Task: estimate the MACE-MPA-0 (machine-learned potential) result for CoAuSn (I4/mmm).
Answer: Hill-averaged shear modulus GH 21.03 GPa, aggregate Young's modulus Y (VRH) 58.62 GPa, elastic tensor component C11 129.7 GPa, elastic tensor component C12 52.24 GPa, elastic tensor component C13 82.91 GPa and elastic tensor component C33 147.1 GPa